With DFT-r2SCAN, we obtain for O8Ru2Tl (C2/m) a net magnetic moment μ of 0.09 μB/atom.
With DFT-r2SCAN, we obtain for Ga3La2MnPt4 (P-4m2) a net magnetic moment μ of 0.00 μB/atom.
Calculations on CaF8LaLi2 (I-4) with DFT-r2SCAN yield a net magnetic moment μ of 0.08 μB/atom.
Calculations on CsMgMoCl6 (P312) with r²SCAN+U+rVV10 yield a net magnetic moment μ of 0.33 μB/atom.
With r²SCAN+rVV10, we obtain for Mn(C3H6O)2(SCN)2 (P-1) a net magnetic moment μ of 0.00 μB/atom.
With r²SCAN+U, we obtain for Ca2CuIrO6 (P-1) a net magnetic moment μ of 0.00 μB/atom.
Calculations on CoPRu (Pnma) with DFT-r2SCAN yield a net magnetic moment μ of 0.55 μB/atom.
With r²SCAN+U, we obtain for FeLi3MnO6 (C2) a net magnetic moment μ of 0.00 μB/atom.
With DFT-r2SCAN, we obtain for Na3O6RuTl2 (C2/m) a net magnetic moment μ of 0.09 μB/atom.
Calculations on Ni2Fe3Nb(PO4)6 (R3) with r²SCAN+U yield a net magnetic moment μ of 0.03 μB/atom.
With DFT-r2SCAN, we obtain for Co7Ni2Zr3 (R-3m) a net magnetic moment μ of 0.73 μB/atom.
Calculations on Mn2O5Si (Pnnm) with r²SCAN+U yield a net magnetic moment μ of 0.00 μB/atom.